Simulation summary

Formula & Method & Result \\
\hline
tetragonal ZnF2(100) grown on CaFe2O4-type SrIn2O4(001) & r2SCAN+rVV10 with HSE06 band edges & VBO (ZnF2 relative to SrIn2O4) -2.39 eV; CBO (ZnF2 relative to SrIn2O4) 0.28 eV \\
cubic CaO(100) grown on monoclinic ScTaO4(11-1) & r2SCAN+rVV10 with HSE06 band edges & VBO (CaO relative to ScTaO4) 0.86 eV; CBO (CaO relative to ScTaO4) 0.38 eV \\